Simulation summary

We ran HSE06+D3 on C3H3BrO2 in Cmc21 (at 4 GPa) and found that its longest distance from H to its first shell of neighbours is 1.096 Å and its change in volume is -16.95 %.
When C16H20S2 in P-1 is calculated with r2SCAN+D3(BJ), the longest distance from H to its first shell of neighbours is 1.093 Å.
We ran r2SCAN+D3(BJ) on C8H7BrO2Ru in P-1 (at 4 GPa) and found that its longest distance from H to its first shell of neighbours is 1.089 Å and its change in volume is -18.00 %.
When C20H17ClN2O4 in No. 1 is calculated with HSE06+D3, the longest distance from H to its first shell of neighbours is 1.091 Å.
We ran HSE06+D3 on C16H8F6O6S2 in P-1 (at 1.5 GPa) and found that its longest distance from H to its first shell of neighbours is 1.080 Å and its change in volume is -8.782 %.
We ran HSE06+D3 on C10H4Cl2N2S in No. 2 (P = 1.5 GPa) and found that its longest distance from H to its first shell of neighbours is 1.082 Å and its change in volume is -10.36 %.
When C2H8IN in No. 12 (P = 1.5 GPa) is calculated with r2SCAN+D3(BJ), the longest distance from H to its first shell of neighbours is 1.087 Å and the change in volume is -10.07 %.
We ran r2SCAN+D3(BJ) on C6H9N5Pd in No. 2 (P = 4 GPa) and found that its longest distance from H to its first shell of neighbours is 1.090 Å and its change in volume is -13.69 %.
We ran r2SCAN+D3(BJ) on C14H10N4S4 in No. 12 (under uniaxial strain of -1.2% in the [001] direction) and found that its longest distance from H to its first shell of neighbours is 1.082 Å and its mean transverse strain is 0.268 %.
When C10H12N2O8S2 in P-1 is calculated with HSE06+D3, the longest distance from H to its first shell of neighbours is 1.081 Å.
We ran r2SCAN+D3(BJ) on C14H10Cl4FeO2S7 in P-1 (at 4 GPa) and found that its longest distance from H to its first shell of neighbours is 1.088 Å and its change in volume is -16.53 %.
When C7H4Br2O in No. 11 ((010) plane strained biaxially by +1.5%) is calculated with HSE06+D3, the longest distance from H to its first shell of neighbours is 1.084 Å and the strain normal to the (010) plane is -0.737 %.